First-principles data

| Compound | Symmetry | System | Theory | Remark | Surface energy [J/m2] |
|---|---|---|---|---|---|
| tetragonal SiS2 | I-42d | (110) surface, 11.7 Å film | DFT (PBEsol) | - | 0.70 |
| CuAl4 | Immm | (001) surface, 14.0 Å film | RPBE+D3 | doubtful: it includes the strain energy of another functional's geometry | 1.19 |